Q: What does RPBE on rescaled r2SCAN geometries give for I bound to the Ti vacancy in tetragonal TiAlN2 (I41/amd) (I next to 6 N and 3 Ti, one Al atom moved from its own site to a site of Ti, including the vacancy's formation, I taken from HI with release of H2, removed Ti referred to the pure element) (remark: not checked against measurements)?
A: The solution energy without ZPE correction is 11.87 eV and the solution energy E_sol with r²SCAN ZPE is 11.90 eV.

Task: estimate the rev-vdW-DF2//r2SCAN+rVV10 result for the ligand transfer F* + HBr → Br* + HF, which hands Br to a top Hf atom (originally bonded to 5 F and 3 O) on fluorinated monoclinic HfO2(-111), with 18.3 F per nm² (1.31 nm² cell) (remark: r2SCAN+rVV10 missed its lab check on barriers; a higher saddle may lie on the way; a lower path may exist; a surface atom is also pulled from its site; the saddle covers only part of the step; the starting site has a lower form; the surface is metastable, as it has a lower form).
Answer: energy barrier from the adsorbed state 0.72 eV and transition-state energy vs. reactants at infinite separation 0.46 eV

Task: estimate the HISS result for an O vacancy near the interface of amorphous SiO2 on monolayer MoS2 (6.1 Å into the amorphous SiO2 from interface 1, at a site bonded to 2 Si) (remark: one site in one model; the same calculation in HSE06 missed its lab check).
Answer: U_eff = E(q+1) + E(q−1) − 2E(q) at q = +1 -0.57 eV

Task: estimate the r2SCAN ΔSCF result for an In atom (neighbours O at 2.12, 2.16, 2.19, 2.20 and 2.21 Å; H at 1.80 Å; nearest metal In at 2.96 Å; 1.8 Å from the defect) at an O vacancy holding two H (charge 0; as two H on metals; the missing O was bonded to 4 In; nearest metals In at 2.1 Å, In at 2.2 Å, In at 2.3 Å, In at 2.4 Å and Ga at 3.2 Å) in amorphous InGaZnO_x (In/Ga/Zn molar ratio 4/1/1) (remark: not checked against measurements; a learned potential made the glass).
Answer: In 3d BE shift vs. mean In BE of the defect-free film -0.12 eV

Task: estimate the LAK ΔSCF on r2SCAN geometries result for an O atom (neighbours In at 2.15 Å (which has 5 O), In at 2.16 Å (5 O), In at 2.27 Å (4 O), In at 2.33 Å (6 O); 2.94 Å from the defect) at an O vacancy (charge 0; the missing O was bonded to 3 In; nearest metals In at 1.9 Å, In at 2.0 Å, In at 2.3 Å, In at 2.5 Å and In at 3.4 Å) in amorphous In2O3 (remark: not checked against measurements; a learned potential made the glass; it may ionize in a larger cell; includes a lasting rearrangement of the glass).
Answer: O 1s BE shift vs. mean O BE of the defect-free film 0.17 eV

Task: estimate the RPBE//rev-vdW-DF2 result for RhCl3 adsorbed on Al/Rh-terminated RhAl(110) precovered with 5.9 Cl per nm² (1.01 nm² cell) (remark: the same calculation in rev-vdW-DF2 missed its lab check on clean surfaces; an adsorbed state may be short-lived; it may split as it lands).
Answer: shift in adsorption energy vs. the clean surface (positive if weaker) 1.83 eV

Q: What does harmonic transition-state theory on RPBE//rev-vdW-DF2 give for the reaction Ni(cyclo[CCHCHCHCH])(CH2CHCH2)* → Ni(CH2CHCH2)* + cyclo[CCHCHCHCH]* on Ni-terminated δ-Ni2Si(100) (axes b < a < c) (remark: an adsorbate's ring lies on the surface, and has nearly left its metal)?
A: The base-10 logarithm of the forward reaction rate constant in s⁻¹ at 200 °C is 7.9, the base-10 logarithm of the forward reaction rate constant in s⁻¹ at 300 °C is 8.8 and the base-10 logarithm of the forward reaction rate constant in s⁻¹ at 400 °C is 9.4.

Task: estimate the ωB97X-D3(BJ) result for the reactant-complex minimum on the gas-phase potential energy surface for the oxidative addition RhCl(PF3) + HF → RhHClF(PF3) (triplet state).
Answer: relative entropy at 298 K and 1 bar (vs. separated reactants) -114.6 J/(mol K), additional inter-reactant Cl–H bond distance 2.07 Å, Mayer bond order of the additional Cl–H bond between the two reactants 0.14, overall charge on the first reactant's atoms by Hirshfeld (stockholder) partitioning 0.04 e and net unpaired spin population on the atoms from the first reactant 1.96

Q: What does HSE06 give for a Si dangling bond (backed by three C) with added Cl near the interface of nitrided SiO2 on the polar faces of 4H-SiC (0.7 Å into 4H-SiC from interface 1, Si face (0001) of 4H-SiC against nitrided SiO2) (remark: one site in one model)?
A: The total spin magnetisation in charge state 0 is 0.00 μ_B, the shortest bond length of the Cl atom, to Si, charge state 0 is 2.048 Å and the partial charge of the chlorine atom from intrinsic atomic orbitals, charge state 0 is -0.25 e.

Q: What does HSE06 (partly with r2SCAN force constants) + T-matrix and Boltzmann transport give for a Ce atom occupying an In lattice site (Ce_{In}) in rhombohedral ZnInGaO4 (R3m) (ordered structure, charge state +1, phonon-carrier scattering neglected, defect concentration 1×10²⁰ cm⁻³, directionally averaged) (remark: the same calculation in r2SCAN missed its lab check on dopants that give free carriers; the defect's scattering is probably a little low; the real, disordered material conducts heat much less well; probably a little high, from the phonon mesh)?
A: The phonon thermal conductivity degradation (T = 300 K) is 8.1 % and the extra thermal resistivity at T = 300 K is 3.6 m K/kW.

Q: What does ωB97X-D3(BJ) give for the gas-phase addition reaction of MoO2Br2 with HBr giving MoO(OH)Br3?
A: The change in entropy from reactants to products at 298 K and 1 bar is -134.4 J/(mol K) and the zero-point energy correction to the reaction enthalpy is 13.1 kJ mol⁻¹.

Q: What does G0W0@ωB97X-D3(BJ)//ωB97X-D3(BJ) give for gaseous LuH3 (name: lutetium trihydride) (remark: not checked against measurements)?
A: The binding energy of occupied level 1, counted from the highest, with levels of like energy grouped is 9.8 eV, the binding energy of occupied level 2, counted from the highest, with levels of like energy grouped is 11.3 eV, the binding energy of occupied level 3, counted from the highest, with levels of like energy grouped is 17.0 eV, the binding energy of occupied level 4, counted from the highest, with levels of like energy grouped is 17.2 eV, the binding energy of occupied level 5, counted from the highest, with levels of like energy grouped is 36.7 eV and the binding energy of occupied level 6, counted from the highest, with levels of like energy grouped is 37.6 eV.

Task: estimate the HSE06 result for the Zn-vacancy pair (Zn_{Ga}–V_{As}) in GaAs (lowest-energy structure taken separately for each charge).
Answer: minimum principal component of the elastic dipole tensor for q = 0 (positive = expansive) -10.8 eV, middle principal value of the elastic dipole tensor Pij at q = 0 (positive = expands the crystal) -1.9 eV and largest principal value of the elastic dipole tensor in charge state 0 (positive for lattice expansion) -0.1 eV

Q: What does HSE06 ΔSCF on r2SCAN+rVV10 geometries give for a C atom (in C4H12NSi; bonded to 3 H and N; one of 2 alike) of reacted SiMe3(NMe2) (split into C4H12NSi (on C) and CH3 (on C)) on bare (100) face of diamond, reconstructed 2×1 with symmetric dimers (adsorbate coverage of 0.99 per nm²) (remark: not checked against measurements; other products may be lower)?
A: The shift in carbon 1s binding energy from its value for C bonded to 3 H and one N in N,N-dimethyltrimethylsilylamine vapour is -0.21 eV.

Task: estimate the r²SCAN result for nitrogen at the Σ5 (001) twist grain boundary in face-centered cubic rhodium (most stable interstitial site, solute coverage of 1 atom per 0.72 nm²) (remark: this method missed its lab check).
Answer: segregation energy with respect to the interstitial solute in bulk Rh (negative if bound) -1.03 eV

Task: estimate the r2SCAN ΔSCF on r2SCAN+rVV10 geometries result for a Si atom (in Cl4Si2; bonded to Cl and Si, and to N of the surface) of the adsorbed product of the step N-Si(SiCl3)Cl2* + H → N-Si(SiCl3)Cl* + HCl (earlier: Si2Cl6 binds at N-H and loses Cl as HCl; SiCl3 = trichlorosilyl) on β-Si3N4(0001) surface with 6.0 NH2 and 6.0 NH groups per nm² (adsorbate coverage of 0.67 per nm²) (remark: not checked against measurements; the product may have lower forms; less sure, as electrons probably drifted into a level that the hole pulls down).
Answer: Si 2p3/2 binding energy shift relative to Si bonded to 3 Cl and Si in gas-phase Si2Cl6 -3.74 eV and final-state contribution to the Si 2p3/2 core-level shift relative to Si bonded to 3 Cl and Si in gas-phase Si2Cl6 -1.31 eV

Task: estimate the optB88-vdW//rev-vdW-DF2 result for the elementary step *SiBr2I → *SiBrI + *Br on tetragonal-phase MoSi2(110) with mixed Mo/Si termination (remark: not checked against measurements).
Answer: reaction energy E_rxn, non-interacting separate adsorbates -0.32 eV

Task: estimate the r²SCAN result for a Ga atom (bonded to 4 O; 2.75 Å from the defect) at interstitial H (charge -1; as H on metal; nearest metals Ga at 1.6 Å, In at 2.1 Å, Ga at 2.8 Å, Ga at 2.8 Å and Ga at 2.8 Å) in a-InGaO (In:Ga = 1:2) (remark: such values missed their lab check; a learned potential made the glass; usually not the lowest form at this charge).
Answer: C_Q (e²qQ/h) of ⁷¹Ga 25.7 MHz and EFG asymmetry parameter η 0.07

Q: What does r2SCAN+rVV10 give for restructured clean m-ZrO2(001) after adsorption of 16.8 HF molecules per nm² (1.07 nm² surface cell) (remark: a rebuilt layer, which a real surface needn't reach)?
A: The mean Bader atomic charge qB of added F bonded to 2 neighboring Zr, one or more of them over 0.6 Å higher than the F is -0.77 e and the mean bonded F–Zr interatomic distance for introduced fluorine (coordinated by 2 Zr, at least one exceeding its height by more than 0.6 Å) is 2.181 Å.

Q: What does harmonic transition-state theory on optB88-vdW//rev-vdW-DF2 give for the reaction RuO(PhEt)* → RuO* + PhEt* on Ru(10-11) (PhEt: ethylbenzene) (remark: the same calculation in rev-vdW-DF2 missed its lab check on barriers; an adsorbate's ring lies on the surface, and has nearly left its metal)?
A: The base-10 logarithm of the forward reaction rate constant in s⁻¹ at 200 °C is 11.1, the base-10 logarithm of the forward reaction rate constant in s⁻¹ at 300 °C is 11.4 and the base-10 logarithm of the forward reaction rate constant in s⁻¹ at 400 °C is 11.6.

Task: estimate the r2SCAN on r2SCAN+rVV10 geometries result for a C atom (bonded to 2 H, C and S) of intact adsorbed EtSH on chlorinated rutile TiO2(110), with 2.6 terminal Cl and 2.6 bridging Cl per nm² (coverage 0.87 per nm²).
Answer: C Bader charge (ground state) -0.09 e, Bader charge of C with the core hole (hole charge included) -1.09 e and adsorbate Bader electron gain in the core-hole state (overstates charge transfer) 0.20

Task: estimate the harmonic transition-state theory on RPBE//rev-vdW-DF2 result for the reaction Pt(CH2CHCH2)2* → Pt(CH2CHCH2)* + CH2CHCH2* on Si-terminated PtSi(011) (axes b < a < c) precovered with 3.8 CH2CHCH2 per nm² (1.58 nm² cell) (remark: the layer rearranges into a higher form than its reference, and a lower one may exist; any barrier to entering the layer is left out; no saddle, and the path may rise further; may be too fast, as any rise to the separated fragments isn't counted).
Answer: base-10 logarithm of the reaction probability per incident gas molecule at 300 °C, if not blocked by the layer -2.9

Task: estimate the G0W0@ωB97X-D3(BJ)//ωB97X-D3(BJ) result for gaseous AlMe2(tBu) (name: (tert-butyl)dimethylaluminium) (remark: not checked against measurements).
Answer: binding energy of occupied level 2, counted from the highest, with levels of like energy grouped 10.1 eV, binding energy of occupied level 3, counted from the highest, with levels of like energy grouped 11.6 eV, binding energy of occupied level 4, counted from the highest, with levels of like energy grouped 12.5 eV, binding energy of occupied level 5, counted from the highest, with levels of like energy grouped 13.0 eV, binding energy of occupied level 6, counted from the highest, with levels of like energy grouped 13.5 eV and binding energy of occupied level 7, counted from the highest, with levels of like energy grouped 13.8 eV

Q: What does PBEsol on HSE06 geometries give for the C-Zn pair (C_{O}–Zn_{Al}) in sapphire (Al2O3) (charge +2, spin 1/2, about C1 symmetry, nucleus: O with 4 Al at 1.84 to 1.97 Å, 2.62 Å from the atom with the most spin)?
A: The ¹⁷O Fermi contact term is -8.87 MHz, the ¹⁷O dipolar hyperfine coupling T (A∥ = a_iso + 2T) is -5.05 MHz, the oxygen-17 quadrupole coupling constant (QCC) is 2.05 MHz and the spin-up minus spin-down electron count in the atom's Voronoi cell is 0.031 electrons.